First-principles data

Crystal & Space group & System & Theory & Remark & Result \\
\hline
Hf3ZrN4 & Pm-3m & neutral Hf vacancy, 32-atom cell & DFT (PBE) & - & electronic DOS in a window of about ±0.4 eV centered on the Fermi energy 0.289 states/eV per atom \\
GaIn$_2$N$_6$Sc$_3$ & C2/m & - & DFT (PBEsol) & doubtful & average electron effective mass 0.07 m₀ \\
HfZr3O8 & Pmm2 & V substituting for Zr (site 2 of 2), 1 in 12 & DFT (PBE) & - & substitution energy E$_{sub}$ 3.71 eV \\
ordered In$_{0.5}$Ga$_{0.5}$AlO$_3$ & R3 & - & DFT (PBEsol) & - & shear sound speed (polycrystalline) 4.234 km/s; elastic Debye temperature θ$_D$ 656.8 K \\